crystal	system	functional	remark	base-10 logarithm of the W(110)-to-hydroxylated-Si₃N₄ uptake rate ratio at 150 °C	base-10 logarithm of the W(110)-to-hydroxylated-Si₃N₄ uptake rate ratio at 250 °C	base-10 logarithm of the W(110)-to-hydroxylated-Si₃N₄ uptake rate ratio at 350 °C
bare W(110) versus β-Si3N4(0001) with 6.0 OH and 6.0 NH per nm²	initial uptake of tetrakis(dimethylamido)hafnium after the inhibitor (dimethylamino)trimethylsilane (100 Pa; a layer with a one-molecule gap in each cell wherever it stays), precursor at 10 Pa	transition-state theory on optB88-vdW//r2SCAN+rVV10 (no better than guessing on published processes)	r2SCAN+rVV10 missed its lab check on sticking probabilities; first steps on ideal surfaces, not a film's selectivity; the slab has a lower form; this approach missed its lab check on selectivity; uptake on W(110) may be too high; uptake on hydroxylated Si3N4 is rough	0.0	0.0	0.0